Computed values

At the r2SCAN+rVV10 level, orthorhombic Cs2CuMnI5Cl [Fmm2, orthorhombic] (remark: doubtful: the cell and its end members may not have kept one structure) shows an energy relative to the composition-weighted average of Cs2CuMnCl6 and Cs2CuMnI6 in their I4/mmm forms of 6.385 meV atom⁻¹.